According to r2SCAN, Li solute at the Σ5(310)[001] STGB in bcc Mo (solute swapped for a Mo atom 2.1 Å from the plane of the boundary, one per 0.78 nm² of boundary area) (remark: this method missed its lab check) has a solute binding energy relative to a substitutional site in bulk Mo, negative if bound of -0.14 eV.
At the HISS level, a N–H defect pair ($\mathrm{N_{As}}$–$\mathrm{H_{i}}$) in zinc-blende gallium arsenide (total magnetic moment 1 μB for q = 0 and 0 μB for q = -1, metastable configuration at q = -1) (remark: such values missed their lab check) shows an emission linewidth at 0 K for hole capture by the -1 charge state of 0.20 eV.
According to ωB97M-V/C-PCM//B3LYP-D4, the aqueous cleavage of the Si-O bond of Si(OSi(OH)3)2F-OSi(OH)3 (a cluster model of SiO2) by OH⁻ (3 extra explicit H2O, [etchant] = 1 M, associative pathway) (remark: this method missed its lab check; the change with temperature is unreliable; rough, as its top isn't a saddle) has a log10 of the per-bond transition state theory rate in s⁻¹ at 80 °C in 1 M etchant of 4.3.
According to r2SCAN+rVV10, one triplet O2 molecule in amorphous Hf2Si2O5N2 (at one cell's lowest site, centred 2.42 Å from the nearest atom of the undisturbed glass, closest contact O to Hf 2.28 Å) (remark: not checked against measurements; a learned potential made the glass; the search can miss sites where the gas takes an electron or reacts; the gas is partly an ion, which semilocal DFT favours; some of the gas's spin passes to the glass) has a binding energy of the dissolved species in the host (free gas as zero, negative if bound) of -0.53 eV and a zero-point energy (ZPE) contribution to the energy of solution of 0.05 eV.
At the RPBE on r2SCAN geometries level, vacancy-mediated Ir diffusion in tantalum nitride (No. 189) (replacing tantalum, with a tantalum-site vacancy as its partner) (remark: not checked against measurements; activation energies built on it missed their lab check) shows a migration energy along [001] of 3.20 eV, an upper bound on the 3D migration barrier of 4.53 eV and a highest saddle-point energy for solute jumps, relative to the most stable solute–vacancy pair of 1.47 eV.
According to DD-r2SCAN + one-dimensional multiphonon theory with HSE06 coupling, N on B's site in BN (F-43m) (net spin 1 μB at charge -1 and 0 μB at charge -2, in a metastable form at charge -1) (remark: such values missed their lab check badly, and real capture can be far faster) has a direct multiphonon electron capture cross-section at 300 K, charge state -1 of 2.3e-19 cm².
According to rev-vdW-DF2, the band of the bend of OH bonded to two Hf (the highest in wavenumber of 5 such; one mode per cell) at the reacting site before the step O-HfCl3* + H2O → O-HfCl2(OH)* + HCl (earlier: HfCl4 binds at O-H and loses Cl as HCl) on a-HfO$_{2}$ terminated by OH at an areal density of 6.7 nm⁻² (1.2 nm² per periodic cell) (remark: such values missed their lab check in r2SCAN+rVV10; one small patch, and a learned potential made the glass) has a harm. freq. of 1282 cm^-1.
According to RPBE//rev-vdW-DF2, the reaction TaCl* → Ta* + Cl* on Al-terminated Al$_{3}$Ta(110) precovered with 8.6 C per nm² (slab cell with a surface area of 1.4 nm²) (remark: the surface itself rearranges; the layer has a lower arrangement that the search missed; the saddle has no imaginary mode on a rigid slab; may include a further rebuilding of the surface) has an E$_{TS}$ − E$_{IS}$, with the adsorbed reactant as initial state of 0.97 eV.
According to rev-vdW-DF2, the band of the Hf-O stretch of OH bonded to Hf (one mode per cell) at the reacting site before the step Hf-O-H* + Zr(NMe2)4 → Hf-O-Zr(NMe2)3* + HNMe2 (earlier: HfCl4 binds at O-H and loses Cl as HCl, then H2O replaces the grafted group's Cl with OH, releasing HCl (three times)) on α-cristobalite SiO2(101) with 4.9 single silanols per nm² (1.6 nm² cell) (remark: such values missed their lab check in r2SCAN+rVV10; less sure, as it couples to atoms that were held) has a harm. freq. of 685 cm^-1.
According to r2SCAN, an Al vacancy near the interface of Si3N4 on the polar faces of Al0.25Ga0.75N (5.8 Å into the Al0.25Ga0.75N from interface 1, the metal face, (0001), of Al0.25Ga0.75N against Si3N4, at a site bonded to 4 N) (remark: one site in one model; a metastable level in HSE06; the defect moves or rebonds away from this site; the same calculation in HSE06 missed its lab check) has a defect transition level (+3/+2) above E$_{V}$ of Al$_{0.25}$Ga$_{0.75}$N of 0.63 eV.
According to ωB97M-V//ωB97X-D3(BJ), an intermediate of the gas-phase ligand exchange Ru(CH2CHCH2)2(cod) + AlCl3 → Ru(CH2CHCH2)(cod)Cl + Al(CH2CHCH2)Cl2 (singlet, with both the old and the new bonds; cod: 1,5-cyclooctadiene) (remark: not checked against measurements) has a 298 K enthalpy referenced to the isolated reactants of -63.8 kJ mol⁻¹.
According to PBEsol, randomly placed Ar atoms on Rh sites in Rh (Fm-3m) (5.8 per 100 lattice sites) has a calculated density of 11.9 g/cm^3 and a (V − V$_{perfect}$)/V$_{perfect}$ at equal number of lattice sites (uncertainty ≥ 0.5 pp) of 3.0 %.
According to DD-RSH-CAM, I on Se's site in zinc-blende ZnSe (F-43m) has a nearest-neighbour distance d$_{NN}$ of I (neighbour: Zn), charge +1 of 2.74 Å and an I dopant offset from the lattice site at q = +1 of 0.00 Å.
According to r2SCAN on r2SCAN+rVV10 geometries, the reaction Al-O + H2O → Al-OH + H-O of one molecule with one Al-O bond in LaAlO$_{3}$ in non-crystalline form (at a single typical bond 1.75 Å long, where the attacked aluminum has 4 Al–O bonds and the leaving oxygen has 2 O–Al and 2 O–La bonds, the reacting one at 85°, 121° and 126° to the others) (remark: barely checked against measurements; a learned potential made the glass; other bonds change too; probably about 0.2 eV too low, to judge by coupled cluster on molecules; the search is unsure in glasses with a metal) has a TS energy (relative to the isolated molecule and bare glass) of 1.36 eV.
According to HSE06, a Ge vacancy near the relaxed Si$_{0.25}$Ge$_{0.75}$(001)/SiO$_{2}$ interface (z = 6.1 Å into Si$_{0.25}$Ge$_{0.75}$, with z = 0 at interface 2, site surrounded by 3 Ge and 1 Si nearest neighbours) (remark: one site in one model; one charge is only metastable; this method missed its lab check) has an ε$_{vert}$(-3→-4) − E$_{VBM}$(Si$_{0.25}$Ge$_{0.75}$) of 1.26 eV, a structural relaxation energy after vertical charging, q = -3 to q = -4 of 0.16 eV, an ε$_{vert}$(-4→-3) − E$_{VBM}$(Si$_{0.25}$Ge$_{0.75}$) of 1.00 eV, a structural relaxation energy after vertical charging, q = -4 to q = -3 of 0.10 eV and a configuration coordinate displacement ΔQ for the -3/-4 transition of 2.6 amu^½ Å.
At the r2SCAN level, an O atom (neighbours In at 2.18 Å (which has 5 O), In at 2.26 Å (6 O), In at 2.28 Å (6 O), In at 2.32 Å (5 O); 2.53 Å from the defect) at an O vacancy (charge +2; the missing O was bonded to 4 In; nearest metals In at 2.3 Å, In at 2.4 Å, In at 2.6 Å, In at 2.7 Å and Ga at 3.3 Å) in amorphous oxide with a metal composition of In:Ga:Zn = 3:2:1 (remark: not checked against measurements; a learned potential made the glass; the structure isn't a minimum in HSE06; without the cell's charged background, about 0.2 eV higher per unit of positive charge; with the core hole its sign may differ) shows an O 1s binding energy shift without final-state effects, relative to the O average in the defect-free film of 0.17 eV and an initial-state oxygen 1s core-electron binding energy minus that of the same atom without the defect of 0.41 eV.
At the HISS level, interstitial Cl in a non-crystalline In-Ga-Zn mixed oxide (In:Ga:Zn = 1:4:1 by moles of metal) (at a site where it rests at charge -1 as a chloride ion, with Cl bonded to Zn at 2.50 Å, In at 2.60 Å, Zn at 2.66 Å, Fermi level at the conduction band minimum, against ½Cl2) (remark: a learned potential made the glass; not checked against measurements; one site in one model) shows an E$_{f}$ (q = -1) of -1.66 eV.
According to r2SCAN+rVV10, a surface Ni atom (bonded to 9 Ni, and to N of the adsorbate; 0.1 Å above the adsorbate-free surface's top heavy atom) beside the adsorbed product of the step NH3 → NH2* + H* (NH3 dissociates at a bond to H) on adsorbate-free Ni (111) facet (surface concentration Γ = 1.20 nm⁻²) (remark: the product may have lower forms) has a shortest Ni–Ni bond of 2.44 Å, a largest bond length d(Ni–Ni) of 2.52 Å and a d(Ni–N_ads) of 1.90 Å.
At the r2SCAN+rVV10 level, a surface Ga atom (bonded to 3 N, and to Cl of the adsorbate; level with the adsorbate-free surface's top heavy atom) beside intact adsorbed AlMe2Cl on clean (10$\bar{1}$0) surface of GaN (surface concentration Γ = 1.01 nm⁻²) (remark: at best metastable, as a reacted form is lower) shows a length of the Ga–N bond of 1.92 Å and a d(Ga–Cl_ads) of 2.31 Å.
According to r2SCAN on r2SCAN+rVV10 geometries, an N atom (bonded to 2 C and Hf, and to Si of the surface; one of 2 alike) of intact adsorbed Hf(NMe2)4 on pristine Si$_{0.5}$Ge$_{0.5}$(100) with buckled dimers in a p(2×2) arrangement (surface concentration Γ = 0.82 nm⁻²) (remark: one random arrangement of the alloy; a bond of the surface opens) has a ground-state Bader charge of N of -1.51 e, an atoms-in-molecules (AIM) charge on N with the core vacancy present and its charge counted of -1.34 e and a ΔN$_{Bader}$ of the adsorbate (core-hole state minus ground state, overestimates charge transfer) of 0.23.
According to r2SCAN+rVV10//rev-vdW-DF2, Al(MeC(NMe)2)(CH$_{3}$) adsorbed on Al-terminated NiAl(100) (Me-amd: N,N'-dimethylacetamidinate) (remark: the same calculation in rev-vdW-DF2 missed its lab check) has a formation energy relative to Al(s), CH$_{4}$(g), NH$_{3}$(g) and H$_{2}$(g) of 1.71 eV.
At the binary-encounter-Bethe (BEB) theory on Hartree-Fock orbitals with an ωB97M-V threshold level, gaseous IrOBr2 (name: dibromooxoiridium) (remark: not checked against measurements; its ionization threshold is unsure) shows a σ$_{ion}$ (total, electron impact, 12 eV) of 0.290 Å².
At the HSE06 on r2SCAN geometries level, F-43m ZnTe containing 5.6×10²⁰ cm⁻³ of I_Te defects (3.12% of Te sites) (ordered neutral dopants, r2SCAN+rVV10 lattice parameters of the pristine host, spin-orbit coupling neglected) (remark: this method missed its lab check; the sampled k-points may miss some valleys) shows an increase in the optical gap ΔE$_{g}$,opt (undoped host, equal electron density in jellium) of 0.664 eV, a m*$_{e}$,opt of the undoped host at matched carrier density with jellium compensation of 0.244 m₀ and an unscreened plasma energy E$_{p}$ of the undoped host with an equal conduction-electron density on a uniform positive background of 1.77 eV.
At the r2SCAN level, Bi diffusion along the coincidence interface of Rh(111) with Ti-terminated TiN(111) (matched at 16:13 surface cells, rotated by 13.9°, TiN strained by -0.4% and -0.4%) (remark: this method missed its lab check; an idealized interface) shows a relative energy of substitutional Bi, referenced to the most stable Bi state there of 0.00 eV and an E(Bi_Rh + V_Rh pair) − E(most stable Bi state there) of 1.00 eV.